gahnite (Al2ZnO4) was studied in r2SCANh, where its magnetic moment per atom equals 0.00 μ_B/atom.

Within HSE, tetragonal SnGe2O6 (P4_2/mnm) is found to have a magnetic moment per atom of 0.00 μ_B/atom.

Within HSE, monoclinic ZnLi2GeO4 (Pc) is found to have a magnetic moment per atom of 0.00 μ_B/atom.

Within r²SCAN, orthorhombic AuMg2Sr (Cmcm) is found to have a magnetic moment per atom of 0.00 μ_B/atom.

Within r2SCAN+rVV10, MgAuInSe3 (Cm) is found to have a magnetic moment per atom of 0.00 μ_B/atom.

Within HSE06+D3, GeAs2S4 (R-3m) is found to have a magnetic moment per atom of 0.00 μ_B/atom.

NdS2 (P21/c) was studied in r2SCAN+rVV10 (remark: 4f moments left out), where its magnetic moment per atom equals 0.00 μ_B/atom.

monoclinic RuGaO4 (P2_1/c) was studied in r²SCAN, where its magnetic moment per atom equals 0.00 μ_B/atom.

Within r2SCAN+rVV10, orthorhombic LaInO3 (Pnma) is found to have a magnetic moment per atom of 0.00 μ_B/atom.

Within r2SCAN+rVV10, ScSbO4 (Cmmm) is found to have a magnetic moment per atom of 0.00 μ_B/atom.

rhombohedral GeSbTe3 (R-3) was studied in r2SCAN+rVV10, where its magnetic moment per atom equals 0.00 μ_B/atom.

Tb7Se8 (Fm-3m) was studied in r²SCAN (remark: 4f moments left out), where its magnetic moment per atom equals 0.00 μ_B/atom.